Computed values

HSE run on monoclinic Fr2Li3I4Br (C2/m) (remark: doubtful: it includes the strain energy of another functional's geometry) finished: mixing enthalpy with respect to C2/m Fr2Li3I5 and C2/m Fr2Li3Br5 = -5.618 meV/atom